3C-silicon carbide, Mo_{Si} defect, charge +2, no free-carrier scattering, 1e20 defects/cm³ | PBEsol (partly with r2SCAN force constants) + T-matrix and Boltzmann transport (remark: the same calculation in r2SCAN missed its lab check on dopants that give free carriers; the defect's scattering is probably a little low; may not be converged in the phonon mesh; from a small supercell, whose images affect the defect strongly) | lattice contribution to thermal conductivity at 300 K including boundary scattering with L_b = 20 nm 27.7 W/m·K | lattice contribution to thermal conductivity at 300 K including boundary scattering with L_b = 100 nm 56.1 W/m·K | lattice contribution to thermal conductivity at 300 K including boundary scattering with L_b = 1000 nm 88.8 W/m·K
elementary step WF5* + * → WF4* + F* on W(110) | r2SCAN+rVV10//rev-vdW-DF2 (remark: the same calculation in rev-vdW-DF2 missed its lab check; the saddle is mainly another motion than the bond's breaking) | forward activation barrier from the adsorbed reactant 0.28 eV
EtCOOH adsorbed on fluorinated monoclinic HfO2(-111), with 18.3 F per nm², coverage 0.76 per nm², intact | RPBE-D3//r2SCAN+rVV10 (remark: not checked against measurements; the surface is metastable, as it has a lower form; a bond of the surface opens) | E_ad (negative values indicate attraction to the surface) -0.97 eV
amorphous InGaZnO4 (cooled at 3 K/ps), O atom (bonded to 1 In, 1 Ga and 2 Zn; 2.81 Å from the defect) at an O vacancy (charge +2; the missing O was bonded to 1 In and 2 Ga; nearest metals Ga at 2.4 Å, Zn at 2.7 Å, Ga at 2.7 Å, In at 2.8 Å and Zn at 2.8 Å) | r2SCAN meta-GGA (remark: such values missed their lab check; a learned potential made the glass) | oxygen-17 quadrupolar coupling C_Q -2.84 MHz | quadrupolar asymmetry parameter η_Q 0.49